Calculated properties

| compound | case | functional | remark | optical (vertical) defect level for charge 0 → -1, referenced to the valence band edge of Si₀.₇₅Ge₀.₂₅ [eV] | ionic relaxation energy in charge state -1 after a vertical transition from charge state 0 [eV] | optical (vertical) defect level for charge -1 → 0, referenced to the valence band edge of Si₀.₇₅Ge₀.₂₅ [eV] | ionic relaxation energy in charge state 0 after a vertical transition from charge state -1 [eV] | configuration coordinate displacement ΔQ for the 0/-1 transition [amu^½ Å] |
|---|---|---|---|---|---|---|---|---|
| a Si vacancy near the interface of SiO2 on Si0.75Ge0.25(001) strained to Si | 8.9 Å into the Si0.75Ge0.25 from interface 2, at a site bonded to 1 Ge + 3 Si | HSE06 | one site in one model; a nearby site is lower; a lower state of another sort isn't counted; not converged with the cell's size; this method missed its lab check | 0.72 | 0.25 | 0.13 | 0.34 | 8.3 |
| V_Si near the interface of a pseudomorphic Si₀.₇₅Ge₀.₂₅ epilayer on Si(001) | 2.0 Å into the Si from interface 1, at a site bonded to 4 Si | HSE06 | one site in one model; a nearby site is lower; a lower state of another sort isn't counted; this method missed its lab check | 0.67 | 0.21 | 0.31 | 0.14 | 3.3 |